Simulation summary

compound & space group & system & method & result \\
\hline
Sc$_3$CoGa$_{11}$ & P4/mmm, tetragonal & (114) surface, spin-paired calculation & r²SCAN & work function Φ 4.37 eV \\
LaBi$_2$Te$_4$I & R3m, rhombohedral & - & optB86b-vdW & ΔE$_f$ -0.64 eV per atom \\
NaBiSe$_2$ & R$\bar{3}$m, rhombohedral & - & r²SCAN & bulk elastic modulus 38 GPa \\
WMoO$_4$ & P2/c, monoclinic & - & r²SCAN+U & mean atomic volume 11.7 Å3/atom \\